In4TeS (C2/m), 2 + 2 superlattice / r²SCAN / computed band gap: 0.00 eV